First-principles data

Within DFT (PBEsol), a substitutional Nb impurity at the Ga site in Ga2Te5 (I4/m, No. 87) (12.5% Nb doping) is found to have a net spin moment of the cell of 1.927 μB and a largest spin moment on one atom of 1.173 μB.